Calculated properties

Crystal, Symmetry, Theory, N(EF) [per eV per atom]
intermetallic Mg₄Pd₂InAl, No. 187, DFT (r2SCAN), 0.32